DFT results

NdCr₃O₄ [Pm3̄n] / a learned potential, on a structure that the potential relaxed and DFT didn't / volume after relaxation with a machine-learning interatomic potential instead of DFT: 11.68 A^3/atom / formation energy from a machine-learning potential on its own relaxed structure without DFT relaxation: -2.274 eV atom⁻¹ / MLP-predicted formation energy with respect to competing phases for a structure relaxed by the MLP only, without DFT: 172 meV/atom